First-principles data

Zr5Ga3H (P63/mcm) by r2SCAN => calculated density 6.84 g cm⁻³, crystal binding energy relative to isolated atoms 4.98 eV per atom, D(E_F) 0.479 per eV per atom
Ti3Rh5 (Pbam) by r2SCAN => calculated density 9.52 g cm⁻³, energy above the lowest-energy combination of other phases -45 meV/atom, crystal binding energy relative to isolated atoms 5.99 eV per atom, D(E_F) 0.49 per eV per atom